Simulation summary

Calculations on an O atom (bonded to 3 In and 1 Zn; 2.52 Å from the defect) at interstitial H (charge -1; as a hydroxyl; nearest metals Ga at 2.4 Å, In at 2.6 Å, Zn at 2.7 Å, In at 2.7 Å and In at 2.9 Å) in non-crystalline In–Ga–Zn oxide with [In]:[Ga]:[Zn] = 3:1:2 with r2SCAN (remark: such values missed their lab check; a learned potential made the glass; metals trap two of the electrons, and in HSE06 such forms are almost never as stable as charge +1; includes a lasting rearrangement of the glass) yield a ¹⁷O C_Q of 3.16 MHz and a η_Q of 0.23.

With HSE06 on r2SCAN geometries, we obtain for an O atom (bonded to 3 In and 1 Ga; 3.34 Å from the defect) at an O vacancy (charge +2; the missing O was bonded to 3 In and 1 Ga; nearest metals Ga at 2.1 Å, In at 2.3 Å, In at 2.6 Å, In at 2.6 Å and Ga at 3.3 Å) in underdense amorphous InGaZnO4 of density 5.53 g/cm³ (remark: such values missed their lab check; a learned potential made the glass; includes a lasting rearrangement of the glass) a ¹⁷O C_Q of -2.26 MHz.

With HSE06 on r2SCAN geometries, we obtain for an O atom (bonded to 2 In and 1 Ga; 2.96 Å from the defect) at an O vacancy (charge 0; the missing O was bonded to 4 In; nearest metals In at 1.9 Å, In at 2.1 Å, In at 2.2 Å, Ga at 3.3 Å and In at 3.6 Å) in amorphous In-Ga-O with In:Ga = 1:2 (remark: such values missed their lab check; a learned potential made the glass) a ¹⁷O C_Q of 4.01 MHz.

Calculations on an O atom (bonded to 3 In and 1 Ga; 3.40 Å from the defect) at an O vacancy holding one H (charge +1; as H on metal; the missing O was bonded to 3 In and 1 Zn; nearest metals In at 1.9 Å, In at 2.2 Å, In at 2.3 Å, Ga at 3.5 Å and Zn at 3.5 Å) in non-crystalline In–Ga–Zn oxide with [In]:[Ga]:[Zn] = 2:1:1 with r2SCAN (remark: such values missed their lab check; a learned potential made the glass; includes a lasting rearrangement of the glass) yield a ¹⁷O C_Q of -2.61 MHz and a η_Q of 0.56.

Calculations on an O atom (bonded to 3 In and 1 Ga; 3.99 Å from the defect) at interstitial H (charge -1; as H on metal; nearest metals Zn at 1.7 Å, Zn at 1.8 Å, In at 2.6 Å, In at 2.9 Å and Ga at 3.0 Å) in amorphous In-Ga-Zn oxide (In:Ga:Zn = 5:1:6) with LAK on r2SCAN geometries (remark: such values missed their lab check; a learned potential made the glass; usually not the lowest form at this charge) yield a ¹⁷O C_Q of -4.55 MHz.

Calculations on an O atom (bonded to 1 In and 3 Zn; 3.71 Å from the defect) at interstitial H (charge -1; as a hydroxyl; nearest metals Zn at 2.4 Å, In at 2.4 Å, In at 2.8 Å, Zn at 3.0 Å and In at 3.0 Å) in amorphous In-Zn-O with In:Zn = 1:2 with LAK on r2SCAN geometries (remark: such values missed their lab check; a learned potential made the glass; it may ionize in a larger cell; metals trap two of the electrons, and in HSE06 such forms are almost never as stable as charge +1) yield a ¹⁷O C_Q of 2.60 MHz.

With LAK on r2SCAN geometries, we obtain for an O atom (bonded to 2 In, 1 Ga and 1 Zn; 3.92 Å from the defect) at interstitial H (charge -1; as H on metal; nearest metals In at 1.9 Å, In at 2.1 Å, In at 2.9 Å, In at 3.2 Å and In at 3.7 Å) in non-crystalline In–Ga–Zn oxide with [In]:[Ga]:[Zn] = 3:1:1 (remark: such values missed their lab check; a learned potential made the glass; usually not the lowest form at this charge; includes a lasting rearrangement of the glass) a ¹⁷O C_Q of 2.89 MHz.

Calculations on an O atom (bonded to 1 In, 1 Ga and 1 Zn at 1.88 to 2.14 Å) in amorphous In-Ga-Zn oxide (In:Ga:Zn = 4:1:1) (defect-free, quenched sample 2) with r2SCAN (remark: such values missed their lab check; a learned potential made the glass) yield a ¹⁷O C_Q of 3.88 MHz and a η_Q of 0.31.

With HSE06 on r2SCAN geometries, we obtain for an O atom (bonded to 1 In, 1 Ga and 1 Zn; 3.74 Å from the defect) at interstitial H (charge -1; as a hydroxyl; nearest metals Ga at 2.3 Å, In at 2.7 Å, Ga at 2.9 Å, In at 2.9 Å and Ga at 2.9 Å) in non-crystalline In–Ga–Zn oxide with [In]:[Ga]:[Zn] = 2:2:1 (remark: such values missed their lab check; a learned potential made the glass; metals trap two of the electrons, and in HSE06 such forms are almost never as stable as charge +1) a ¹⁷O C_Q of 5.52 MHz.

With r2SCAN, we obtain for an O atom (bonded to 3 In; 2.58 Å from the defect) at interstitial H (charge -1; as a hydroxyl; nearest metals In at 2.6 Å, In at 2.6 Å, In at 2.8 Å, In at 2.9 Å and In at 3.0 Å) in non-crystalline In–Ga–Zn oxide with [In]:[Ga]:[Zn] = 10:1:1 (remark: such values missed their lab check; a learned potential made the glass; it may ionize in a larger cell; metals trap two of the electrons, and in HSE06 such forms are almost never as stable as charge +1; includes a lasting rearrangement of the glass; the sign means little, as η is near 1) a ¹⁷O C_Q of -4.17 MHz and a η_Q of 0.96.

With LAK on r2SCAN geometries, we obtain for an O atom (bonded to 3 Ga; 3.38 Å from the defect) at interstitial H (charge -1; as H on metal; nearest metals Zn at 1.6 Å, Ga at 2.6 Å, Ga at 2.7 Å, Ga at 3.1 Å and Ga at 3.1 Å) in amorphous In-Ga-Zn oxide (In:Ga:Zn = 2:3:1) (remark: such values missed their lab check; a learned potential made the glass; usually not the lowest form at this charge) a ¹⁷O C_Q of 3.96 MHz.

Calculations on an O atom (bonded to 1 In, 1 Ga and 2 Zn at 1.89 to 2.48 Å) in non-crystalline In–Ga–Zn oxide with [In]:[Ga]:[Zn] = 1:3:6 (defect-free, quenched sample 4) with HSE06 on r2SCAN geometries (remark: such values missed their lab check; a learned potential made the glass; the sign means little, as η is near 1) yield a ¹⁷O C_Q of -4.40 MHz.

Calculations on an O atom (bonded to 3 In; 3.08 Å from the defect) at an O vacancy (charge +2; the missing O was bonded to 1 In and 2 Ga; nearest metals Ga at 2.0 Å, Ga at 2.1 Å, In at 2.2 Å, Ga at 3.2 Å and In at 3.2 Å) in amorphous In-Ga-O with In:Ga = 3:1 with HSE06 on r2SCAN geometries (remark: such values missed their lab check; a learned potential made the glass) yield a ¹⁷O C_Q of 4.11 MHz.

With HSE06 on r2SCAN geometries, we obtain for an O atom (bonded to 3 Ga; 2.34 Å from the defect) at an O vacancy (charge +2; the missing O was bonded to 3 Ga; nearest metals Ga at 2.6 Å, Ga at 2.8 Å, Ga at 2.8 Å, Ga at 3.0 Å and Ga at 3.2 Å) in Ga2O3 (amorphous) (remark: such values missed their lab check; a learned potential made the glass) a ¹⁷O C_Q of 6.32 MHz.

With LAK on r2SCAN geometries, we obtain for an O atom (bonded to 1 In, 1 Ga and 1 Zn; 3.09 Å from the defect) at an O vacancy (charge 0; the missing O was bonded to 1 In, 2 Ga and 1 Zn; nearest metals Ga at 1.6 Å, In at 1.7 Å, Ga at 2.1 Å, Zn at 2.5 Å and Zn at 3.6 Å) in non-crystalline In–Ga–Zn oxide with [In]:[Ga]:[Zn] = 1:2:1 (remark: such values missed their lab check; a learned potential made the glass) a ¹⁷O C_Q of 4.17 MHz.

Calculations on an O atom (bonded to 3 In at 2.02 to 2.17 Å) in amorphous In2O3 (defect-free, quenched sample 2) with r2SCAN (remark: such values missed their lab check; a learned potential made the glass; the sign means little, as η is near 1) yield a ¹⁷O C_Q of 4.23 MHz and a η_Q of 0.99.